First-principles data

KAg2CuO4 in P4/mmm by DFT (r2SCAN) -> volume 16 Å³ per atom